Simulation summary

- Cu (No. 225), cleavage fracture on a (100) plane decorated with Te_Cu substitutional defects, 3.92 Te atoms/nm² (1 per 4 primitive surface cells), charge-neutral supercell, cleaved between atomic layers 1.79 Å apart: r2SCAN (remark: not checked against measurements) Griffith work of fracture after relaxation (both fracture surfaces together) 1.779 J/m2
- TiC (No. 225), cleavage fracture on (111) planes, cleaved between atomic layers 1.25 Å apart, one surface C-terminated and the other Ti-terminated: PBEsol on rescaled r²SCAN geometries (remark: not checked against measurements; the clean faces are a reconstruction, which may need heat to form; may be of another magnetic state) ideal work of separation to form two surfaces relaxed with (1×1) periodicity 10.81 J/m2